V3B4 (#71) was studied in r²SCAN with spin–orbit coupling (remark: not checked against measurements), where its specific Sharvin conductance, (111) plane equals 0.802 ×10¹⁵ S/m² and its orientation-averaged ballistic conductance per unit area equals 0.798 ×10¹⁵ S/m².

The reaction Ru(dmbd)(CO)3 → Ru(dmbd)(CO)2* + CO* (Ru(dmbd)(CO)3 = tricarbonyl(2,3-dimethylbutadiene)ruthenium) at a full inhibitor layer of ethanol (bound by EtOH → C2H5O* + ½ H2; 5.7 per nm²) on clean ruthenium (0001) surface (A = 1.57 nm² per cell) was studied in r²SCAN+rVV10 (remark: not checked against measurements; the inhibitors move aside, over an unknown barrier), where its reaction energy to the adsorbed products, relative to the separated reactants equals -1.34 eV.

the MoO(OH)F2* + H* → MoOF2* + H2O* step on the (110) surface of Mo was studied in harmonic transition-state theory on RPBE//rev-vdW-DF2 (remark: the saddle is only one stage's, and another may be higher; DFT didn't follow the whole path), where its log10 of the site-normalized forward rate constant in s⁻¹ at unit coverages, 200 °C equals -2.9, its log10 of the site-normalized forward rate constant in s⁻¹ at unit coverages, 300 °C equals 0.1, its log10 of the site-normalized forward rate constant in s⁻¹ at unit coverages, 400 °C equals 2.2 and its log10(k_rev/s⁻¹) at 300 °C, per site at unit coverages equals 7.0.

Mg-doped rutile TiO2 with 1 Mg replacing Ti and 1 O vacancy per 8 formula units (most stable configuration found, (110)-oriented film, -2% in-plane biaxial strain, Cm symmetry, axes of the ideal rutile cell, a ≤ b, monodomain, fixed strain, 0 K) was studied in DFT-LDA (remark: the same calculation in r2SCAN+rVV10 missed its lab check; for one orientation of the dopants; the cell is polar, so this may be a frozen ferroelectric's response; undoped rutile TiO2 comes out much too soft), where its directionally averaged static relative permittivity εr equals 46.8, its static k value in the film thickness direction equals 68.6, its static k-value in the a direction equals 49.6, its static dielectric tensor component εbb equals 49.6 and its c-axis static dielectric constant equals 41.3.

an adatom of Se on free-standing monolayer WSe2 (2H) under 4% biaxial tension was studied in dielectric-dependent range-separated hybrid r²SCAN, where its q at EF = E_VBM + Eg/2 equals 0.00 e and its only thermodynamically stable charge state equals 0.00 e.

The band of the rock of CH3 bonded to C (mixed with the twist of CH2 bonded to C and Zn; the higher in wavenumber of 2 such; one mode per cell) at the reacting site after the step O-H* + ZnEt2 → O-ZnEt* + C2H6 on OH-covered monoclinic HfO2(-111) (2.3 terminal OH nm⁻², 2.3 bridging OH nm⁻²) (in-plane cell area of 1.3 nm²) was studied in rev-vdW-DF2 (remark: such values missed their lab check in r2SCAN+rVV10; the product may have lower forms), where its harmonic vibrational wavenumber ν̃ equals 1211 cm-1.

the monoanion [Cu(C5H7NO4)(H2O)]⁻ in water solution (distorted T-shaped, singlet, ligand bound by 1 amine N and 1 carboxyl O; ligand, in any protonation state: L-glutamate) was studied in ωB97M-V/SMD//B3LYP-D4 with no outer waters, where its HOMO eigenvalue equals -8.333 eV, its LUMO energy (may be a diffuse state) equals 0.737 eV, its ΔG_solv (implicit solvent) equals -322.5 kJ/mol and its dipole moment about the center of mass equals 9.39 D.

A C atom (bonded to O, and to Co of the surface) of intact adsorbed CO on bare CoSi2(111), ending in a Si-Co-Si trilayer (coverage 0.91 per nm²) was studied in r²SCAN ΔSCF on r²SCAN+rVV10 geometries (remark: not checked against measurements), where its chemical shift of the carbon 1s binding energy relative to carbon bonded to oxygen in CO vapour, corrected by adding the work function of the adsorbate-free surface equals -5.05 eV, its initial-state contribution to the carbon 1s chemical shift from carbon bonded to oxygen in CO vapour, corrected by adding the adsorbate-free substrate's work function equals 0.92 eV and its C 1s final-state shift (screening part only) vs. O-bonded C in CO(g), after adding the adsorbate-free surface work function equals -5.97 eV.

Within r²SCAN-D4/SMD//B3LYP-D4, Si-H oxidation of Si(OH)3-H by H2O2(aq) (1 M etchant, +3 explicit H2O, multi-step oxidation) (remark: this method missed its lab check) is found to have a ΔG of the reactant complex vs. separated reactants (25 °C) of 11.0 kJ/mol, an activation free energy ΔG‡ from the isolated reactants to TS1 at 25 °C (H transfer with formation of the Si-O bond) of 59.2 kJ/mol, a Gibbs energy of the addition intermediate at 25 °C measured from the isolated reactants of 59.0 kJ/mol, a G(TS2) − G(separated reactants) for H–O bond making, Si–H and O–O bond breaking and H transfer at 25 °C of 65.4 kJ/mol and a ΔG(separated reactants → product complex) at 25 °C of -438.9 kJ/mol.

Within r²SCAN, BaNb7O9 (P4/mmm) (r2SCAN structure) is found to have a vF (Fermi-surface average) of 4.80 ×10⁵ m/s.

An O atom (bonded to 1 In, 1 Ga and 1 Zn; 3.48 Å from the defect) at interstitial H (charge +1; as a hydroxyl; nearest metals Zn at 2.4 Å, In at 2.7 Å, Zn at 2.9 Å, Ga at 3.0 Å and Zn at 3.0 Å) in InGaZnO4 quenched into the amorphous state at 3 K ps⁻¹ was studied in r²SCAN (remark: not checked against measurements; a learned potential made the glass; includes a lasting rearrangement of the glass; without the cell's charged background, about 0.2 eV higher per unit of positive charge; with the core hole its sign may differ), where its initial-state O 1s core-level binding energy shift relative to the O average in the defect-free film equals -0.08 eV and its ΔEB(O 1s, initial state) with respect to the same site in the defect-free cell equals -0.04 eV.

Within r²SCAN, an O atom (bonded to 3 In and 1 Ga; 2.82 Å from the defect) at an O vacancy (charge 0; the missing O was bonded to 3 In and 1 Ga; nearest metals In at 1.9 Å, In at 2.2 Å, In at 2.5 Å, Ga at 3.1 Å and Ga at 3.5 Å) in indium gallium oxide (amorphous, 3 In per 1 Ga) (remark: such values missed their lab check; a learned potential made the glass; it may ionize in a larger cell; includes a lasting rearrangement of the glass) is found to have a ¹⁷O C_Q of -2.73 MHz and a quadrupolar asymmetry parameter ηQ of 0.48.

Within HISS, the Cl–vacancy complex (Cl_C–V_C) in 4H-SiC (#186) (on two quasi-cubic C lattice sites, total spin moment 0 μB in the +3 charge state and 1 μB in the +2 charge state, a metastable rather than ground state in the +3 charge state) (remark: such barriers missed their lab check, and real ones can be far lower) is found to have an electron capture barrier from Marcus theory (initial charge state +3) of 1.14 eV, a classical hole trapping barrier from configuration-coordinate potential energy curves, defect charge +2 before capture of 0.20 eV and a Marcus activation energy for hole capture by the defect in charge state +2 of 0.14 eV.

Within transition-state theory on optB88-vdW//r²SCAN+rVV10, the reaction [C4H9O3P]H* + MoCl5 → [C4H9O3P]MoCl4* + HCl at a full inhibitor layer of butylphosphonic acid (bound by BuPO3H2 + OH* → PC4H10O3* + H2O; 5.4 per nm²), less one molecule per cell, on amorphous Al2O3 film surface with an areal OH density of 7.2/nm² (at a gas pressure of 10 Pa, in a 1.11 nm² simulation cell) (remark: not checked against measurements; from a constrained structure, not a true saddle; one patch of a glass that a learned potential made; the reference layer relaxed to a lower form; the slab has a lower form; the true top may be higher; with estimated vibrations) is found to have an Arrhenius activation energy at 400 °C, relative to the adsorbed state of 0.65 eV, a log10[k(400 °C)/s⁻¹] for the adsorbed precursor state reacting of 8.3 and a log10 of the reaction probability per surface collision at 400 °C of -0.7.

The reaction GeH3CH3(g) → GeH2CH3* + H* (dissociative adsorption) at the two atoms of one dimer (bare Si and bare Si) on otherwise H-terminated Si(001)-(2×1) (A = 2.36 nm² per surface cell) was studied in r²SCAN+rVV10, where its R(Ge-Si) in the transition-state geometry, new bond equals 3.01 angstrom, its R(H-Si) in the transition-state geometry, new bond equals 1.59 angstrom, its d(Ge–H) at the TS (bond cleaved) equals 1.83 angstrom and its lower bound on the size of the imaginary frequency along the reaction coordinate at the TS equals 158 cm-1.

Within scalar-relativistic PBE0, the isolated neutral Be–Se diatomic system (lowest-energy state found, with respect to the isolated atoms) (remark: not checked against measurements) is found to have a two-body interaction energy at 1.4 Å separation of 1.785 eV, a two-body interaction energy at 1.5 Å separation of -0.506 eV and a two-body interaction energy at 1.6 Å separation of -1.883 eV.